Calculated properties

Calculations on a C dopant on a B site in FeNiB (Pnma) (sublattice concentration 1/8) with HSE06 hybrid DFT yield a substitution energy of 1.9 eV. Calculations on a Ni dopant on a Pt site in CoPt2 (I4/mmm) (sublattice concentration 1/18) with GGA-PBEsol yield a substitution energy of 0.1 eV. Calculations on a Cr dopant on a Si site (site 3 of 4) in SnSi2N4 (Pm) (sublattice concentration 1/8) with GGA-PBEsol yield a substitution energy of 3.0 eV. With OFR2, we obtain for Ni substituting for Zn in Ti2RuZn (P4/mmm) (1 in 8) (remark: doubtful: it includes the strain energy of another functional's geometry) a substitution energy of 0.0 eV. Calculations on a B dopant on a P site (site 1 of 3) in Ta5NbAs3P3 (P3m1) (sublattice concentration 1/9) with PET-MAD-S 1.6 (machine-learned potential) yield a substitution energy of 1.7 eV. With GGA-PBEsol, we obtain for a Sb dopant on a Si site in Mn5Si3-type Nb5Si3 (sublattice concentration 1/12) a substitution energy of 1.5 eV. With r2SCAN+D3(BJ)-ATM, we obtain for a Ge dopant on a Cu site in 3R β-CuCNS (sublattice concentration 1/16) a substitution energy of 3.0 eV. With GGA-PBEsol, we obtain for a Bi dopant on a Ca site (site 3 of 3) in Ca3Gd4O9 (R3) (sublattice concentration 1/6) a substitution energy of 4.9 eV. Calculations on a Te dopant on a Se site (site 4 of 4) in Mo2RuSe4 (P-1) (sublattice concentration 1/16) with HSE06 hybrid DFT yield a substitution energy of 0.6 eV. Calculations on Se substituting for Pb (site 1 of 2) in Pb3O4 (Pbam) (1 in 12) with r2SCAN meta-GGA yield a substitution energy of 1.5 eV. With rMS-RPBEl, we obtain for a Pb dopant on a Sn site in HfZr2SnSe8 (P-3m1) (sublattice concentration 1/4) (remark: doubtful: it includes the strain energy of another functional's geometry) a substitution energy of 1.2 eV. Calculations on a Ga dopant on a Zn site (4-fold site) in CrZnSF5 (P1) (sublattice concentration 1/4) with r2SCAN+rVV10 (remark: doubtful: the cell isn't fully relaxed) yield a substitution energy of -1.0 eV. Calculations on Rh substituting for Co in HfCo4Ag (F-43m) (1 in 16) with GGA-PBEsol yield a substitution energy of -0.2 eV. Calculations on P substituting for C in HfZrCN (I-4m2) (1 in 8) with optB88-vdW (remark: doubtful: it includes the strain energy of another functional's geometry) yield a substitution energy of 1.5 eV. With AM05, we obtain for a Cu dopant on a Pb site (site 2 of 3) in Pb6STe5 (P-3m1) (sublattice concentration 1/24) (remark: doubtful: it includes the strain energy of another functional's geometry) a substitution energy of 2.0 eV. Calculations on a Hf dopant on a Zr site in ZrTa3Nb4 (P4/mmm) (sublattice concentration 1/4) with r2SCAN+SOC (remark: doubtful: it includes the strain energy of another functional's geometry) yield a substitution energy of -0.1 eV.